Relaxed structures from a DFT study of C on Si's site near the interface of SiO2 on 4H-SiC(11-20)

They can include metastable forms and reference structures, such as a clean host or a free molecule. Learned potentials proposed many of the starting structures, and made any amorphous part.

A periodic cell (C81H4O57Si105, charge -1, net moment 1 μB), relaxed in HSE06:
247
Lattice="10.6618 0 0 0 10.0772 0 0.455 0.5969 26.1351" pbc="T T T"
C 2.833 2.059 0.622
C 8.1 2.242 0.597
Si 6.338 7.72 0.647
Si 2.796 0.142 0.665
Si 4.565 5.199 0.73
C 4.544 7.093 0.658
C 10.031 7.212 0.749
Si 1.025 2.633 0.808
C 0.934 4.528 0.799
Si 9.914 5.35 0.827
C 1.055 9.521 0.772
C 6.38 9.601 0.754
Si 6.329 2.784 0.856
C 6.321 4.636 0.86
Si 1.146 7.68 0.913
Si 0.058 0.161 2.239
Si 5.483 0.174 2.239
Si 3.7 2.672 2.221
Si 9.008 2.711 2.187
C 7.249 7.14 2.232
Si 9.022 7.825 2.248
C 3.685 9.623 2.232
C 0.116 2.056 2.292
C 5.461 2.064 2.325
C 3.678 4.561 2.255
C 9.019 4.624 2.307
Si 1.905 5.17 2.308
Si 7.247 5.262 2.339
Si 3.716 7.723 2.263
C 9.01 9.636 2.307
C 1.975 7.042 2.39
Si 2.794 0.169 3.772
Si 8.131 0.186 3.751
C 2.79 2.065 3.77
C 8.129 2.091 3.77
Si 1.006 2.679 3.814
Si 6.358 2.697 3.829
C 1.014 4.564 3.84
C 6.347 4.59 3.844
Si 4.577 5.212 3.796
Si 9.906 5.223 3.83
C 4.606 7.108 3.793
C 9.911 7.109 3.804
Si 1.022 7.732 3.839
Si 6.376 7.756 3.781
C 1.03 9.618 3.787
C 6.345 9.633 3.807
Si 0.124 0.17 5.319
Si 5.463 0.178 5.328
Si 3.682 2.692 5.312
Si 9.012 2.695 5.316
C 3.684 4.583 5.336
C 7.252 7.116 5.332
Si 3.695 7.735 5.319
Si 9.024 7.749 5.324
C 3.686 9.624 5.324
C 9.007 9.635 5.342
C 0.124 2.064 5.352
C 5.458 2.073 5.358
C 9.016 4.584 5.359
Si 1.91 5.212 5.35
Si 7.244 5.223 5.355
C 1.92 7.106 5.366
Si 2.792 0.175 6.852
Si 8.127 0.18 6.861
C 2.79 2.071 6.857
C 8.121 2.075 6.869
Si 1.014 2.693 6.876
Si 6.348 2.698 6.879
C 1.021 4.583 6.89
C 6.352 4.587 6.89
Si 4.578 5.216 6.864
Si 9.909 5.22 6.874
C 4.585 7.11 6.858
C 9.913 7.114 6.873
Si 1.026 7.737 6.879
Si 6.36 7.74 6.856
C 1.018 9.624 6.872
C 6.349 9.626 6.873
C 5.454 2.073 8.419
C 10.784 2.074 8.426
Si 3.678 2.694 8.387
Si 9.01 2.699 8.399
C 3.688 4.584 8.406
C 9.02 4.588 8.412
Si 1.914 5.216 8.412
Si 7.246 5.22 8.409
C 1.92 7.112 8.414
C 7.251 7.113 8.398
Si 3.695 7.734 8.383
Si 9.025 7.74 8.397
C 3.682 9.623 8.397
C 9.013 9.628 8.408
Si 5.458 10.255 8.397
Si 10.787 10.257 8.402
C 2.783 2.068 9.92
C 8.116 2.075 9.943
Si 4.584 5.214 9.934
Si 9.916 5.219 9.931
C 4.592 7.107 9.912
C 9.924 7.114 9.935
Si 1.032 7.74 9.938
Si 6.367 7.738 9.922
C 1.012 9.632 9.948
C 6.345 9.627 9.939
Si 2.788 10.252 9.925
Si 8.121 10.257 9.931
Si 1.01 2.699 9.96
Si 6.341 2.697 9.95
C 1.028 4.587 9.958
C 6.359 4.586 9.951
Si 3.664 2.69 11.442
Si 3.705 7.723 11.432
C 5.44 2.077 11.495
C 10.769 2.091 11.527
Si 9 2.702 11.47
C 3.695 4.573 11.474
C 9.034 4.59 11.468
Si 1.929 5.22 11.484
Si 7.257 5.218 11.473
C 1.93 7.114 11.468
C 7.283 7.114 11.453
Si 9.052 7.746 11.464
C 3.677 9.613 11.466
C 9.006 9.633 11.469
Si 5.441 10.262 11.463
Si 10.78 10.269 11.482
C 2.73 2.046 12.924
C 4.654 7.045 12.902
C 8.08 2.058 13.003
Si 6.327 2.697 13.041
C 6.378 4.581 13.029
Si 4.598 5.169 13.011
Si 9.95 5.244 12.973
C 9.955 7.125 13.01
Si 1.074 7.756 13.011
Si 6.386 7.751 12.955
C 0.998 9.632 13.019
C 6.305 9.64 12.995
Si 2.764 10.244 12.991
Si 8.084 10.238 12.993
Si 1.012 2.735 13.071
C 1.08 4.633 13.059
Si 3.567 2.607 14.439
Si 8.973 2.746 14.442
Si 3.861 7.696 14.391
C 9.035 4.626 14.482
Si 7.282 5.315 14.501
C 2.08 7.22 14.526
C 7.26 7.174 14.507
Si 9.021 7.714 14.528
C 3.715 9.538 14.483
C 8.986 9.57 14.476
Si 10.695 10.228 14.517
C 5.355 2.054 14.567
C 10.716 2.051 14.604
C 3.725 4.51 14.6
Si 1.992 5.34 14.599
Si 5.444 10.235 14.573
H 8.493 9.945 15.379
H 2.881 2.099 15.643
O 4.754 7.285 15.732
O 0.96 5.077 15.827
O 3.056 9.5 15.788
O 6.194 9.485 15.831
O 5.483 2.699 15.862
O 6.428 5.024 15.865
Si 10.016 5.332 15.91
O 9.697 6.938 15.854
Si 1.792 8.422 15.946
O 0.561 9.47 15.866
O 8.444 2.364 15.964
O 0.322 2.451 15.994
Si 4.993 4.282 15.995
Si 6.288 7.841 15.968
Si 9.67 2.833 16.94
O 9.6 4.451 17.216
O 1.711 7.609 17.325
O 4.378 4.565 17.448
O 6.917 7.52 17.431
O 9.644 2.103 18.341
Si 1.753 7.78 18.923
Si 7.147 8.157 18.913
Si 4.583 4.235 19.007
O 8.606 8.876 18.96
O 3.333 7.987 19.234
O 5.843 9.098 19.153
O 4.165 2.722 19.31
O 0.65 8.914 19.282
O 6.136 4.379 19.404
O 3.625 10.384 19.644
O 1.389 6.457 19.786
Si 9.319 2.122 19.919
O 3.677 5.206 19.891
Si 4.397 9.014 19.871
Si 9.865 9.203 19.952
O 7.154 7.118 20.136
O 7.784 2.506 20.202
Si 3.384 1.73 20.289
O 1.82 2.088 20.297
O 9.726 0.657 20.406
O 10.201 3.189 20.731
Si 6.906 3.762 20.692
Si 2.43 5.698 20.779
Si 1.01 3.003 21.348
O 7.772 4.948 21.343
O 9.818 8.368 21.326
O 4.609 8.664 21.433
O 1.678 4.462 21.47
Si 7.148 6.413 21.591
O 3.878 1.717 21.823
O 5.83 3.368 21.816
O 3.002 6.643 21.954
O 5.632 6.377 22.16
Si 4.377 7.375 22.395
O 6.302 1.02 22.546
O 8.051 9.783 22.601
Si 5.158 2.195 22.676
O 8.047 7.147 22.706
Si 9.017 8.428 22.723
O 1.026 2.291 22.802
C 6.892 10.103 23.183
O 4.283 7.846 23.915
O 10.089 8.365 23.921
O 10.033 3.721 24.05
O 4.643 2.723 24.102
O 6.426 9.536 24.124
Si 0.871 3.111 24.195
O 2.304 3.915 24.338
O 7.595 4.625 24.445
O 7.982 1.941 24.517
Si 8.649 3.399 24.878
Si 3.71 3.574 25.151
Si 3.944 8.362 25.401
Si 10.253 8.979 25.43
O 4.362 5.024 25.542
O 7.481 7.428 25.521
O 3.895 10.003 25.512
O 9.041 9.992 25.487
Si 7.766 5.82 25.562
O 0.903 9.975 25.574
O 0.759 2.468 25.67
O 9.38 5.614 25.716
O 2.453 7.769 25.73
H 6.017 2.887 25.84
Si 8.135 1.125 26.029
H 1.917 5.517 26.062

A periodic cell (C81H4O57Si105, charge -1, net moment 1 μB), relaxed in HSE06:
247
Lattice="10.6618 0 0 0 10.0772 0 0.455 0.5969 26.1351" pbc="T T T"
C 8.117 2.152 0.543
C 2.841 2.079 0.619
Si 2.813 0.163 0.653
Si 8.034 0.269 0.657
Si 4.58 5.183 0.745
C 4.529 7.075 0.687
Si 6.303 7.673 0.67
Si 1.032 2.652 0.787
Si 6.363 2.723 0.777
C 0.936 4.549 0.798
C 6.335 4.602 0.848
Si 9.919 5.38 0.819
C 10.053 7.25 0.766
C 1.076 9.538 0.752
Si 1.164 7.698 0.904
C 6.386 9.524 0.875
Si 9.01 2.734 2.137
Si 0.103 0.191 2.225
Si 3.706 2.677 2.211
C 7.258 7.129 2.235
Si 9.03 7.809 2.239
C 3.657 9.625 2.243
C 8.98 9.693 2.226
Si 5.429 0.17 2.272
C 0.121 2.074 2.28
C 5.465 2.057 2.295
C 3.679 4.562 2.265
C 9.027 4.633 2.297
Si 1.908 5.177 2.303
Si 7.25 5.24 2.323
Si 3.708 7.723 2.273
C 1.974 7.049 2.39
C 8.133 2.106 3.749
Si 2.781 0.179 3.776
Si 8.12 0.214 3.771
C 2.789 2.071 3.766
Si 1.007 2.693 3.806
Si 6.353 2.7 3.804
C 1.013 4.577 3.837
C 6.349 4.591 3.838
Si 4.578 5.212 3.797
Si 9.905 5.23 3.821
C 4.608 7.112 3.797
C 9.904 7.133 3.797
Si 1.023 7.735 3.835
Si 6.376 7.75 3.784
C 1.008 9.624 3.78
C 6.348 9.633 3.813
Si 0.124 0.18 5.32
Si 5.458 0.182 5.333
C 0.125 2.071 5.344
C 5.46 2.076 5.344
Si 3.682 2.695 5.309
Si 9.013 2.706 5.305
C 3.685 4.586 5.337
Si 1.912 5.216 5.349
C 7.252 7.116 5.332
Si 3.696 7.737 5.322
Si 9.021 7.749 5.327
C 3.68 9.626 5.321
C 9.008 9.639 5.32
C 9.018 4.594 5.352
Si 7.243 5.222 5.351
C 1.918 7.112 5.362
Si 2.793 0.178 6.855
Si 8.124 0.184 6.855
C 2.792 2.072 6.853
C 8.124 2.078 6.856
Si 1.016 2.696 6.873
Si 6.348 2.699 6.872
C 1.023 4.585 6.887
C 6.353 4.588 6.886
Si 4.579 5.216 6.866
Si 9.911 5.221 6.873
C 4.585 7.111 6.858
C 9.914 7.117 6.868
Si 1.027 7.738 6.879
Si 6.359 7.738 6.858
C 1.017 9.627 6.866
C 6.349 9.626 6.871
C 5.458 2.071 8.412
C 10.787 2.073 8.418
Si 3.681 2.693 8.387
Si 9.012 2.698 8.395
C 3.691 4.582 8.406
C 9.023 4.587 8.406
Si 1.917 5.215 8.413
Si 7.248 5.217 8.408
C 1.921 7.111 8.411
C 7.253 7.111 8.395
Si 3.696 7.732 8.387
Si 9.026 7.738 8.396
C 3.684 9.621 8.396
C 9.014 9.627 8.395
Si 5.46 10.254 8.4
Si 10.789 10.257 8.4
C 2.787 2.063 9.917
C 8.12 2.071 9.936
Si 6.345 2.693 9.949
C 6.362 4.581 9.947
Si 4.588 5.209 9.937
Si 9.919 5.215 9.931
C 4.595 7.103 9.912
C 9.926 7.11 9.93
Si 1.035 7.735 9.939
Si 6.369 7.733 9.924
C 1.014 9.627 9.941
C 6.347 9.622 9.936
Si 2.791 10.248 9.929
Si 8.123 10.253 9.928
Si 1.014 2.695 9.956
C 1.032 4.582 9.954
Si 3.672 2.682 11.443
C 7.285 7.107 11.449
Si 3.709 7.715 11.438
C 5.446 2.068 11.491
C 10.774 2.083 11.514
Si 9.005 2.694 11.469
C 3.7 4.565 11.474
C 9.038 4.582 11.464
Si 1.935 5.213 11.484
Si 7.261 5.21 11.473
C 1.934 7.107 11.467
Si 9.055 7.738 11.465
C 3.681 9.605 11.467
C 9.009 9.626 11.462
Si 5.445 10.254 11.466
Si 10.785 10.261 11.479
C 2.739 2.035 12.921
C 4.655 7.036 12.907
C 8.087 2.048 13.002
Si 6.333 2.686 13.043
C 6.383 4.569 13.026
Si 4.603 5.158 13.018
Si 9.956 5.233 12.974
C 9.961 7.115 13.006
Si 1.081 7.745 13.017
Si 6.389 7.739 12.957
C 1.003 9.62 13.011
C 6.308 9.629 12.995
Si 2.769 10.232 12.999
Si 8.086 10.228 12.992
Si 1.022 2.724 13.056
C 1.087 4.623 13.055
Si 3.576 2.593 14.442
Si 8.987 2.731 14.444
Si 3.866 7.684 14.405
C 9.042 4.612 14.48
Si 7.289 5.299 14.501
C 2.084 7.208 14.537
C 7.267 7.158 14.498
Si 9.025 7.702 14.526
C 3.716 9.524 14.498
C 8.992 9.558 14.469
Si 10.703 10.219 14.508
C 5.364 2.037 14.569
C 10.733 2.041 14.575
C 3.733 4.494 14.607
Si 2.001 5.328 14.602
Si 5.45 10.216 14.585
H 8.503 9.933 15.375
H 2.891 2.074 15.641
O 4.768 7.264 15.736
O 0.967 5.072 15.826
O 9.706 6.926 15.846
O 3.065 9.471 15.808
O 6.208 9.458 15.833
O 0.371 2.459 15.944
O 5.489 2.678 15.865
O 6.436 5 15.86
Si 10.023 5.321 15.911
O 0.57 9.468 15.856
O 8.493 2.336 15.973
Si 5.001 4.261 16.013
Si 6.307 7.812 15.975
Si 1.787 8.405 15.972
Si 9.74 2.814 16.927
O 9.62 4.429 17.21
O 6.98 7.452 17.404
O 1.65 7.609 17.358
O 4.394 4.541 17.464
O 9.839 2.064 18.308
Si 7.133 8.073 18.915
Si 1.644 7.795 18.967
O 8.53 8.896 18.972
Si 4.538 4.302 19.053
O 5.753 8.887 19.066
O 3.178 8.127 19.294
O 0.511 8.882 19.319
O 3.93 2.892 19.453
O 6.077 4.331 19.483
O 3.849 10.493 19.617
O 3.727 5.438 19.834
O 1.344 6.463 19.85
Si 9.401 2.154 19.863
Si 4.377 9.02 19.874
O 7.87 2.58 19.959
Si 9.747 9.242 19.997
O 7.207 7.026 20.133
O 9.718 0.701 20.423
Si 3.377 1.717 20.378
O 1.779 1.875 20.423
O 10.264 3.23 20.687
Si 6.931 3.65 20.683
Si 2.453 5.72 20.783
O 6.975 10.297 21.294
Si 1.035 2.962 21.357
O 1.835 4.365 21.374
O 7.733 4.846 21.387
O 9.651 8.47 21.399
O 4.561 8.643 21.433
Si 7.156 6.327 21.593
O 5.985 3.019 21.802
O 3.866 1.654 21.912
O 2.99 6.615 22.027
O 5.629 6.359 22.151
Si 4.382 7.361 22.401
C 6.95 10.232 22.496
O 8.082 7.005 22.721
Si 5.166 2.062 22.779
Si 8.914 8.375 22.818
O 0.988 2.356 22.851
O 6.012 0.723 23.246
O 7.792 9.517 23.213
O 8.242 2.144 23.769
O 4.383 7.885 23.926
O 10.048 8.351 23.967
O 4.633 2.799 24.102
O 10.15 4.013 24.146
Si 0.875 3.217 24.211
O 2.317 3.994 24.358
O 7.604 4.668 24.431
Si 8.671 3.364 24.585
Si 3.71 3.616 25.146
Si 3.965 8.354 25.406
Si 10.258 9.01 25.43
Si 7.756 5.832 25.543
O 7.396 7.448 25.495
O 3.953 9.999 25.535
O 4.366 5.057 25.556
O 0.936 9.978 25.556
O 9.074 10.066 25.575
O 0.785 2.483 25.654
O 9.353 5.754 25.744
O 2.465 7.783 25.717
H 6.042 2.829 25.771
H 1.92 5.536 26.061

A periodic cell (C81H4O57Si105, charge -2), relaxed in HSE06:
247
Lattice="10.6618 0 0 0 10.0772 0 0.455 0.5969 26.1351" pbc="T T T"
C 8.1 2.146 0.532
C 2.841 2.08 0.624
Si 2.822 0.158 0.656
Si 7.94 0.235 0.664
C 4.528 7.086 0.696
Si 6.299 7.772 0.674
Si 1.033 2.649 0.797
Si 6.351 2.728 0.777
C 0.932 4.547 0.806
Si 4.586 5.202 0.754
Si 9.916 5.385 0.83
C 10.054 7.252 0.779
C 1.08 9.54 0.763
C 6.306 9.577 0.777
C 6.332 4.611 0.861
Si 1.165 7.698 0.911
Si 9 2.727 2.121
Si 5.461 0.146 2.201
Si 0.092 0.186 2.227
Si 3.716 2.674 2.214
C 7.258 7.127 2.24
Si 9.019 7.817 2.245
C 3.658 9.625 2.249
C 8.985 9.694 2.232
C 0.117 2.071 2.284
C 5.466 2.055 2.297
C 3.679 4.563 2.271
C 9.025 4.628 2.303
Si 1.91 5.179 2.307
Si 7.249 5.253 2.327
Si 3.71 7.731 2.273
C 1.973 7.048 2.399
C 8.131 2.104 3.749
Si 2.787 0.177 3.77
Si 8.11 0.207 3.762
C 2.787 2.071 3.771
Si 1.006 2.691 3.804
Si 6.35 2.696 3.796
C 1.011 4.575 3.843
C 6.348 4.589 3.845
Si 4.58 5.215 3.796
Si 9.902 5.229 3.819
C 4.608 7.113 3.803
C 9.905 7.132 3.807
Si 1.021 7.737 3.835
Si 6.379 7.762 3.775
C 1.011 9.625 3.788
C 6.339 9.64 3.82
Si 0.121 0.179 5.317
Si 5.46 0.18 5.324
C 0.122 2.071 5.349
C 5.457 2.076 5.349
Si 3.682 2.695 5.306
Si 9.009 2.704 5.297
C 3.684 4.587 5.342
Si 1.911 5.217 5.348
Si 7.24 5.225 5.348
C 7.25 7.118 5.338
Si 3.697 7.739 5.319
Si 9.017 7.75 5.326
C 3.68 9.627 5.329
C 9.007 9.639 5.327
C 9.015 4.593 5.357
C 1.918 7.112 5.369
Si 2.792 0.178 6.851
Si 8.121 0.184 6.851
C 2.79 2.073 6.858
C 8.122 2.078 6.86
Si 1.013 2.696 6.87
Si 6.345 2.699 6.867
C 1.021 4.586 6.892
C 6.352 4.588 6.891
Si 4.578 5.217 6.864
Si 9.908 5.222 6.87
C 4.584 7.112 6.864
C 9.913 7.117 6.875
Si 1.026 7.739 6.877
Si 6.358 7.742 6.855
C 1.015 9.627 6.872
C 6.346 9.628 6.88
C 5.455 2.073 8.418
C 10.785 2.075 8.422
Si 3.679 2.694 8.385
Si 9.01 2.699 8.392
C 3.689 4.583 8.411
C 9.021 4.587 8.411
Si 1.915 5.216 8.411
Si 7.246 5.219 8.406
C 1.92 7.112 8.417
C 7.251 7.113 8.401
Si 3.696 7.734 8.386
Si 9.025 7.739 8.395
C 3.682 9.623 8.402
C 9.012 9.628 8.401
Si 5.458 10.255 8.399
Si 10.787 10.258 8.398
C 2.785 2.065 9.921
C 8.117 2.072 9.941
Si 6.342 2.694 9.947
Si 4.586 5.211 9.936
Si 9.917 5.216 9.93
C 4.593 7.104 9.917
C 9.925 7.111 9.936
Si 1.034 7.737 9.939
Si 6.368 7.735 9.924
C 1.012 9.628 9.947
C 6.345 9.624 9.943
Si 2.79 10.249 9.928
Si 8.122 10.254 9.927
Si 1.012 2.696 9.954
C 1.03 4.584 9.959
C 6.361 4.583 9.952
Si 3.669 2.684 11.443
Si 3.707 7.717 11.438
C 5.444 2.071 11.496
C 10.772 2.085 11.519
Si 9.002 2.696 11.469
C 3.699 4.567 11.479
C 9.037 4.584 11.468
Si 1.933 5.215 11.484
Si 7.259 5.212 11.473
C 1.933 7.109 11.473
C 7.284 7.109 11.455
Si 9.053 7.741 11.465
C 3.679 9.608 11.472
C 9.008 9.628 11.467
Si 5.443 10.256 11.467
Si 10.783 10.263 11.479
C 2.737 2.038 12.925
C 4.653 7.038 12.912
C 8.085 2.05 13.006
Si 6.331 2.688 13.044
C 6.381 4.572 13.03
Si 4.601 5.16 13.019
Si 9.954 5.235 12.974
C 9.96 7.118 13.01
Si 1.079 7.747 13.019
Si 6.387 7.741 12.959
C 1.002 9.623 13.015
C 6.306 9.631 13
Si 2.768 10.234 13
Si 8.085 10.23 12.994
Si 1.019 2.727 13.058
C 1.086 4.625 13.059
Si 3.574 2.596 14.443
Si 8.985 2.735 14.446
Si 3.865 7.686 14.408
C 9.04 4.615 14.483
Si 7.287 5.302 14.503
C 2.082 7.211 14.541
C 7.265 7.161 14.503
Si 9.023 7.705 14.528
C 3.715 9.527 14.501
C 8.99 9.561 14.473
Si 10.701 10.221 14.509
C 5.361 2.04 14.571
C 10.73 2.044 14.579
C 3.732 4.497 14.611
Si 1.999 5.33 14.604
Si 5.448 10.219 14.586
H 8.502 9.935 15.379
H 2.892 2.079 15.645
O 4.767 7.269 15.741
O 0.966 5.075 15.829
O 9.704 6.929 15.85
O 3.063 9.474 15.811
O 6.205 9.463 15.836
O 0.368 2.46 15.949
O 5.491 2.68 15.867
O 6.435 5.003 15.863
Si 10.021 5.323 15.912
O 0.569 9.472 15.859
O 8.491 2.34 15.975
Si 5.001 4.263 16.016
Si 6.306 7.817 15.98
Si 1.785 8.408 15.976
Si 9.736 2.817 16.932
O 9.619 4.433 17.212
O 6.981 7.462 17.408
O 1.647 7.614 17.362
O 4.395 4.539 17.468
O 9.832 2.07 18.313
Si 7.127 8.082 18.924
Si 1.638 7.804 18.972
O 8.524 8.907 18.98
Si 4.541 4.309 19.06
O 5.743 8.89 19.065
O 3.169 8.146 19.297
O 0.5 8.887 19.317
O 3.928 2.902 19.462
O 6.081 4.338 19.483
O 3.852 10.507 19.623
O 3.727 5.451 19.826
O 1.343 6.47 19.849
Si 9.401 2.164 19.873
Si 4.373 9.031 19.884
O 7.871 2.594 19.967
Si 9.741 9.248 20.011
O 7.202 7.032 20.134
O 9.72 0.711 20.427
Si 3.38 1.726 20.394
O 1.781 1.88 20.433
O 10.272 3.242 20.683
Si 6.932 3.663 20.695
Si 2.456 5.728 20.784
O 6.975 10.295 21.286
Si 1.037 2.969 21.369
O 1.843 4.37 21.367
O 7.733 4.863 21.39
O 9.656 8.477 21.41
O 4.556 8.649 21.438
Si 7.151 6.341 21.604
O 5.966 3.034 21.793
O 3.869 1.659 21.923
O 2.987 6.626 22.022
O 5.621 6.365 22.146
Si 4.378 7.369 22.416
C 6.958 10.248 22.492
O 8.071 7.034 22.721
Si 5.17 2.077 22.793
Si 8.919 8.394 22.838
O 0.984 2.371 22.86
O 6.019 0.738 23.236
O 7.811 9.552 23.21
O 8.23 2.216 23.697
O 4.375 7.883 23.934
O 10.053 8.361 23.979
O 4.628 2.822 24.099
Si 0.872 3.229 24.228
O 10.151 4.026 24.162
O 2.319 4 24.363
O 7.604 4.705 24.44
Si 8.655 3.383 24.595
Si 3.713 3.628 25.164
Si 3.961 8.359 25.423
O 7.391 7.474 25.512
Si 10.252 9.021 25.453
O 3.895 9.998 25.506
O 4.359 5.073 25.566
Si 7.747 5.864 25.565
O 0.942 9.972 25.565
O 9.079 10.079 25.587
O 0.788 2.483 25.66
O 2.462 7.768 25.727
H 6.012 2.898 25.763
O 9.348 5.768 25.755
H 1.918 5.537 26.071

A periodic cell (C81H4O57Si105, charge -2), relaxed in HSE06:
247
Lattice="10.6618 0 0 0 10.0772 0 0.455 0.5969 26.1351" pbc="T T T"
C 2.832 2.055 0.625
C 8.074 2.229 0.594
Si 6.313 7.8 0.631
Si 2.805 0.131 0.666
Si 4.561 5.208 0.734
C 4.527 7.091 0.662
C 6.264 9.629 0.66
Si 1.025 2.629 0.82
C 0.928 4.526 0.806
Si 9.906 5.356 0.834
C 10.023 7.218 0.761
C 1.061 9.523 0.789
Si 6.315 2.796 0.856
C 6.316 4.649 0.866
Si 1.135 7.682 0.921
Si 5.497 0.156 2.162
Si 3.704 2.665 2.222
Si 8.998 2.695 2.177
C 7.246 7.154 2.226
C 3.679 9.618 2.243
Si 0.071 0.152 2.264
C 0.116 2.053 2.302
C 5.459 2.061 2.322
C 3.674 4.556 2.26
C 9.014 4.618 2.31
Si 1.903 5.169 2.311
Si 7.246 5.281 2.335
Si 3.71 7.726 2.262
Si 9.021 7.844 2.257
C 9.059 9.633 2.341
C 1.968 7.038 2.398
Si 8.14 0.177 3.737
Si 2.805 0.162 3.775
C 2.791 2.061 3.776
C 8.129 2.088 3.773
Si 1.007 2.676 3.815
Si 6.358 2.692 3.817
C 1.014 4.559 3.847
C 6.347 4.589 3.844
Si 4.578 5.212 3.792
Si 9.905 5.219 3.828
C 4.606 7.107 3.795
C 9.913 7.099 3.815
Si 1.021 7.731 3.843
Si 6.378 7.767 3.767
C 1.05 9.616 3.811
C 6.346 9.638 3.793
Si 0.125 0.164 5.32
Si 5.475 0.174 5.31
Si 3.686 2.688 5.308
Si 9.011 2.69 5.31
C 3.686 4.58 5.339
Si 1.912 5.21 5.348
Si 7.244 5.223 5.348
C 7.252 7.115 5.333
Si 3.7 7.734 5.315
Si 9.025 7.749 5.322
C 3.699 9.621 5.333
C 0.124 2.061 5.359
C 5.46 2.072 5.359
C 9.015 4.579 5.364
C 1.925 7.103 5.374
C 9.009 9.633 5.355
Si 2.799 0.172 6.848
Si 6.363 7.739 6.849
Si 8.13 0.176 6.86
C 2.793 2.069 6.86
C 8.123 2.072 6.874
Si 1.015 2.69 6.873
Si 6.35 2.695 6.873
C 1.022 4.58 6.895
C 6.354 4.585 6.892
Si 4.581 5.215 6.86
Si 9.91 5.218 6.87
C 4.589 7.108 6.862
C 9.916 7.111 6.879
Si 1.028 7.735 6.877
C 1.023 9.622 6.881
C 6.353 9.625 6.876
C 5.456 2.072 8.421
C 10.786 2.072 8.43
Si 3.68 2.692 8.383
Si 9.011 2.697 8.396
C 3.691 4.582 8.409
C 9.023 4.586 8.415
Si 1.917 5.215 8.409
Si 7.249 5.218 8.404
C 1.924 7.11 8.419
C 7.255 7.112 8.401
Si 3.698 7.733 8.38
Si 9.028 7.739 8.395
C 3.686 9.621 8.402
C 9.017 9.626 8.416
Si 5.462 10.253 8.391
Si 10.791 10.255 8.401
C 2.785 2.066 9.922
C 8.118 2.074 9.946
Si 6.343 2.696 9.946
Si 4.587 5.212 9.93
Si 9.919 5.218 9.928
C 4.596 7.106 9.915
C 9.927 7.112 9.939
Si 1.036 7.738 9.936
Si 6.37 7.737 9.919
C 6.348 9.626 9.942
Si 2.792 10.25 9.923
Si 8.125 10.256 9.93
Si 1.013 2.697 9.958
C 1.031 4.585 9.961
C 6.362 4.585 9.953
C 1.015 9.63 9.953
Si 3.667 2.689 11.44
Si 3.708 7.722 11.43
C 5.442 2.075 11.496
C 10.771 2.09 11.53
Si 9.002 2.701 11.468
C 3.698 4.571 11.476
C 9.037 4.589 11.47
Si 1.932 5.219 11.481
Si 7.26 5.217 11.469
C 1.934 7.113 11.471
C 7.286 7.113 11.455
Si 9.055 7.745 11.463
C 3.68 9.612 11.469
C 9.009 9.632 11.473
Si 5.444 10.261 11.46
Si 10.783 10.268 11.481
C 2.732 2.045 12.925
C 4.657 7.044 12.904
C 8.083 2.058 13.005
Si 6.329 2.696 13.039
C 6.381 4.58 13.03
Si 4.601 5.168 13.008
Si 9.953 5.243 12.971
C 9.959 7.125 13.012
Si 6.389 7.75 12.954
Si 1.078 7.755 13.01
C 1.001 9.632 13.021
C 6.309 9.639 12.996
Si 2.767 10.243 12.989
Si 8.087 10.237 12.993
Si 1.014 2.734 13.07
C 1.083 4.632 13.06
Si 3.57 2.607 14.437
Si 8.976 2.746 14.441
Si 3.865 7.696 14.39
C 9.038 4.626 14.482
Si 7.285 5.315 14.5
C 2.084 7.219 14.527
C 7.264 7.175 14.509
Si 9.024 7.714 14.527
C 3.718 9.537 14.483
C 8.989 9.57 14.478
Si 10.699 10.228 14.516
C 5.357 2.053 14.565
C 10.719 2.051 14.606
C 3.729 4.509 14.6
Si 1.996 5.34 14.597
Si 5.447 10.235 14.57
H 8.497 9.944 15.382
H 2.887 2.101 15.644
O 4.758 7.288 15.735
O 0.963 5.078 15.827
O 3.059 9.5 15.788
O 6.197 9.488 15.831
O 5.49 2.698 15.86
O 6.431 5.024 15.865
Si 10.019 5.332 15.908
O 9.701 6.938 15.855
Si 1.796 8.421 15.945
O 0.565 9.47 15.867
O 8.445 2.366 15.964
O 0.323 2.451 15.997
Si 4.997 4.28 15.993
Si 6.292 7.844 15.969
Si 9.67 2.836 16.942
O 9.602 4.454 17.215
O 1.713 7.606 17.321
O 4.381 4.559 17.445
O 6.923 7.528 17.432
O 9.638 2.11 18.342
Si 1.757 7.779 18.921
Si 7.149 8.158 18.921
Si 4.588 4.23 19.007
O 8.609 8.875 18.971
O 3.336 7.991 19.224
O 5.845 9.1 19.156
O 4.158 2.721 19.309
O 0.653 8.913 19.273
O 6.143 4.371 19.392
O 3.627 10.385 19.64
O 1.394 6.453 19.776
Si 9.322 2.127 19.925
O 3.683 5.21 19.878
Si 4.397 9.015 19.876
Si 9.874 9.202 19.961
O 7.15 7.113 20.134
O 7.788 2.513 20.207
Si 3.387 1.727 20.298
O 1.821 2.079 20.309
O 9.737 0.661 20.397
O 10.21 3.194 20.727
Si 6.904 3.768 20.696
Si 2.437 5.695 20.773
O 7.77 4.955 21.341
O 9.848 8.374 21.334
Si 1.013 3.001 21.36
O 4.601 8.664 21.434
O 1.688 4.458 21.459
Si 7.152 6.422 21.601
O 3.89 1.709 21.824
O 5.81 3.384 21.802
O 3.006 6.644 21.939
O 5.636 6.388 22.163
Si 4.374 7.378 22.408
O 6.336 1.057 22.515
O 8.086 9.812 22.57
Si 5.168 2.202 22.681
O 8.063 7.165 22.692
Si 9.034 8.447 22.733
O 1.019 2.296 22.811
C 6.888 10.083 23.102
O 4.241 7.819 23.924
O 10.092 8.385 23.936
O 6.362 9.429 23.943
O 4.637 2.733 24.093
O 10.017 3.712 24.059
Si 0.857 3.113 24.213
O 2.298 3.909 24.34
O 7.592 4.644 24.449
O 7.936 1.953 24.506
Si 8.621 3.389 24.887
Si 3.708 3.575 25.162
Si 3.922 8.355 25.414
O 4.351 5.03 25.546
O 7.463 7.448 25.522
Si 10.224 9.004 25.46
O 3.841 9.992 25.482
O 9.008 10.01 25.472
Si 7.757 5.844 25.572
O 0.881 9.989 25.602
O 0.753 2.47 25.683
O 9.373 5.632 25.721
O 2.429 7.756 25.736
H 5.986 2.949 25.836
Si 8.033 1.097 26.031
H 1.914 5.516 26.071
